Diffusion of interstitial Ru in wurtzite BeO (q=+2) was studied in r²SCAN, where its energy barrier for three-dimensional migration equals 3.14 eV.
Within HSE, diffusion of Y-site Si via Y vacancies in rhombohedral FOY (q=-2) is found to have a barrier to migration along the (0 0 1) plane of 2.77 eV and a highest saddle-point energy for solute jumps of 2.11 eV.